At the r²SCAN level, a (100) slab of ordered Li2Rh2Pd4Ge1.5Si1.5 (C2/m, #12) (remark: on (100), C next to Pd, O to Si) shows an activation barrier Ea for dissociative adsorption of CO2(g) calculated with the r2SCAN functional of 0.50 eV, a r2SCAN E_act for CO2_ads dissociation of 0.83 eV and a CO2 dissociation TS energy (r2SCAN) of 0.50 eV.